Simulation summary

ZnSc$_3$C (space group Imma) was studied in r2SCAN, where its mean Bader basin volume V$_{Bader}$ of Sc equals 12.2 Å3, its mean Bader basin volume V$_{Bader}$ of Zn equals 34.7 Å3 and its mean Bader basin volume V$_{Bader}$ of C equals 18.3 Å3.
CuNiNb (space group P6/mmm) was studied in r2SCAN, where its intensity reflection coefficient at 450 nm equals 66 %, its intensity reflection coefficient at 550 nm equals 61 %, its intensity reflection coefficient at 633 nm equals 57 % and its intensity reflection coefficient at 650 nm equals 57 %.